Simulation summary

Within r2SCAN, NbO in Pm-3m is found to have a formation enthalpy of -2.23 eV atom⁻¹. Experiment gives it a formation enthalpy of -406 kJ/mol (298 K).

AgAlBeTe4Zn in P222 was studied in HSE06, where its computed VBM–CBM gap equals 1.78 eV.

Within r2SCAN, Ge3La5Ru in Pnma (nonmagnetic calculation) is found to have a formation enthalpy of -0.81 eV atom⁻¹.

Within r2SCAN, the (11-20) surface of Co3Fe2Ga in P-3m1 is found to have a workfunction of 4.78 eV.

Within r2SCAN+rVV10, the (10-1) surface of Bi2Ca6S3 in C2/m is found to have an E_surf of 0.47 J m⁻².

LuCuZn2O4 in P-3m1 was studied in r2SCAN, where its rigidity modulus equals 42 GPa and its elastic modulus (E) equals 115 GPa.

Within r2SCAN, Ba20Bi3O28Sc8 in P4/mmm is found to have a B_0 of 71 GPa.

Within r2SCAN, the (110) surface of AuCu3-type LaPb3 is found to have an E_surf of 0.59 J m⁻².